DFT results

- Zr₃SiS₈ [P-3m1]: HSE06+D3(BJ) (remark: doubtful: it includes the strain energy of another functional's geometry) enthalpy of mixing ΔH_mix from the P-3m1 end members SiS₂ and ZrS₂ 100.2 meV per atom
- ZrSiS₄ [P2/m]: HISS+SOC (remark: doubtful: it includes the strain energy of another functional's geometry) enthalpy of mixing ΔH_mix from the P-3m1 end members SiS₂ and ZrS₂ 150.6 meV per atom